Within DFT-r2SCAN, N on O's site in amorphous In-Ga oxide (In:Ga = 3:1) (charge -1, as a nitride ion, with N bonded to In at 2.10 Å, In at 2.12 Å, In at 2.12 Å, In at 2.16 Å) (remark: a learned potential made the glass) is found to have a highest harmonic vibrational frequency of the defect atoms (host fixed) of 662 cm-1 and a Bader partial charge on that nitrogen of -1.54 e.

interstitial F in amorphous Ga-Zn oxide (Ga:Zn = 2:1) (charge -1, as a fluoride ion, with F bonded to Ga at 1.93 Å, Ga at 1.99 Å) was studied in DFT-r2SCAN (remark: a learned potential made the glass), where its highest harmonic vibrational frequency of the defect atoms (host fixed) equals 417 cm-1 and its Bader partial charge on that fluorine equals -0.79 e.

Cl on O's site in amorphous In-Zn oxide (In:Zn = 1:5) (charge -1, as a chloride ion, with two electrons trapped near it, with Cl bonded to Zn at 2.35 Å, Zn at 2.43 Å, Zn at 2.50 Å) was studied in DFT-r2SCAN (remark: a learned potential made the glass; in a larger cell the conduction band may take its electrons), where its highest harmonic vibrational frequency of the defect atoms (host fixed) equals 242 cm-1 and its Bader partial charge on that chlorine equals -0.65 e.

substitutional F at the O site in amorphous In2O3 (charge +1, as a fluoride ion, with F bonded to In at 2.23 Å, In at 2.28 Å, In at 2.30 Å) was studied in DFT-r2SCAN (remark: a learned potential made the glass), where its highest harmonic vibrational frequency of the defect atoms (host fixed) equals 351 cm-1 and its Bader partial charge on that fluorine equals -0.81 e.